Calculated properties

Ta6C5 [C2/m]; DFT-LDA; volume: 11.7 Å³/atom
Al2Sc5N7 [R-3m]; r2SCAN meta-GGA; hole mass (harmonic mean over directions): 0.435 m_e
CuCl3 [C2/m], -2.4% uniaxial strain along [001]; rVV10; highest zone-centre vibration of the computed cell: 273.1 cm⁻¹; largest spin moment on one atom: 0.677 μB; energy relative to the unstrained cell: 0.938 meV/atom; uniaxial stress, positive in tension: -0.590 GPa
MgCN2 [I-42d]; HSE06 hybrid DFT; theoretical band gap: 5.43 eV
RbNbS2 [P-6m2]; r2SCAN meta-GGA; energy of formation: -1.34 eV/atom
Zn2Be2Se3Te [R3m]; r2SCAN meta-GGA; hole mass (harmonic mean over directions): 0.320 m_e
Ti3MoRh2 [P4/mmm], on the lattice of Ti3MoCu2; GGA-PBEsol; phonon-limited resistivity at 300 K: 22.4 μΩ cm
rock-salt GaN [Fm-3m], (110) plane strained biaxially by +4.5%, remaining dimensions unchanged; PET-OMat-S (machine-learned potential); lowest optical phonon at the zone centre (negative if imaginary): -163.4 cm⁻¹
AgC2N3 [Cmcm]; GW (G₀W₀@r2SCAN); theoretical band gap: 4.52 eV
Pb6S5Se [C2/m]; GGA-PBEsol; energy of formation: -0.56 eV/atom
Sn2GeSi [P3m1]; GGA-PBEsol; volume: 27.7 Å³/atom
GaPd2AlSr [I-4m2]; PET-OMAD-S (machine-learned potential); energy of formation: -0.68 eV/atom